DFT results

LiCaSn(112̄0) slab in P6̄m2, slab thickness = 4.9 Å
functional: HSE06
remark: doubtful
work function: 3.07 eV

Y₂IrSi₂, (100) slab, thickness ≈ 13 Å, indices referred to the ordered cell
functional: r2SCAN
work function: 3.39 eV

TaPtNiCu in I-4m2, (100) surface, 7.5 Å film
functional: GAM
work function: 4.63 eV

Ti3W4 in R-3m, (0001) surface, 12.7 Å film
functional: PBEsol
work function: 4.62 eV

CaCo₂P₂(100) slab in P4/nmm, slab thickness = 15.4 Å
functional: r2SCAN
work function: 3.83 eV

VRh3 in Pm-3m, (111) surface, 4.3 Å film
functional: r2SCAN
work function: 4.95 eV

Rb, (001) slab, ~11 Å thick, outermost Rb replaced by In
functional: r2SCAN
work function: 2.20 eV

TiPd₂, (001) slab, approximately 9 Å thick
functional: optB88-vdW
work function: 4.94 eV

ZrTiGe(001) slab in I4/mmm, slab thickness = 14.8 Å
functional: BEEF-vdW
work function: 3.43 eV

Fe₂P(001) slab in Pnma, slab thickness = 12.9 Å
functional: PBEsol
work function: 4.63 eV

LaCuCoP₂(100) slab in I4̄m2, slab thickness = 3.9 Å
functional: BLYP
work function: 3.51 eV

Pd₅Au₄Bi(110) slab in P4/mmm, slab thickness = 4.7 Å
functional: PBEsol
work function: 5.05 eV

Pd₂Ge₃(100) slab in Pnma, slab thickness = 8.4 Å
functional: optPBE-vdW
work function: 4.91 eV

ZrAuGa, (11-20) film, about 9 Å thick, with Cu for the outermost Au
functional: HSE06
work function: 4.17 eV

TiNiSnS₃ in P2₁/m, two-dimensional crystal, 3-layer stack
functional: rVV10
work function: 4.03 eV

LaCo₂As₂(101) slab in I4/mmm, slab thickness = 7.5 Å
functional: WC
work function: 4.25 eV